adsorbed aniline on the bare (110) surface of molybdenum (molecular adsorption, coverage 0.89 nm⁻²) was studied in rev-vdW-DF2, where its shortest bond from adsorbate C to surface Mo equals 2.21 Å.